Calculated properties

compound; symmetry; theory; result; experimental value
iron monoaluminide; P4/mmm; r2SCAN; "density 5.44 g cm⁻³; E_coh per atom 4.33 eV/atom; density of states at the Fermi level 0.501 per eV per atom"; FeAl (B2, Pm-3m): density 5.5 g/cm³
RuGa2Al4; Cmcm; r2SCAN; "density 5.30 g cm⁻³; E_hull (compound itself excluded from the hull) 65 meV/atom; E_coh per atom 4.05 eV/atom; density of states at the Fermi level 0.23 per eV per atom"; -
Ac₆O₅I₆; Pmm2; r2SCAN+rVV10; "density 7.29 g cm⁻³; E_hull (compound itself excluded from the hull) 12 meV/atom; E_coh per atom 5.55 eV/atom"; -
quaternary Heusler TiFeCoAl; -; r2SCAN+rVV10; "density 6.63 g cm⁻³; E_hull (compound itself excluded from the hull) -20 meV/atom; E_coh per atom 5.12 eV/atom"; -
CdCO2I2; P-1; r2SCAN+rVV10; "density 4.39 g cm⁻³; E_coh per atom 3.96 eV/atom"; -
Ba₂W₃S₈; P321; r2SCAN+rVV10; "density 5.63 g cm⁻³; E_hull (compound itself excluded from the hull) 115 meV/atom; E_coh per atom 5.45 eV/atom"; -
Hf₆Zn₆N; Fd3̄m; r2SCAN; "density 11.64 g cm⁻³; E_hull (compound itself excluded from the hull) -6 meV/atom; E_coh per atom 4.54 eV/atom; density of states at the Fermi level 0.80 per eV per atom"; -
La₄ON₃; Pm3̄m; r2SCAN; "density 7.00 g cm⁻³; E_coh per atom 6.08 eV/atom; density of states at the Fermi level 0.20 per eV per atom"; -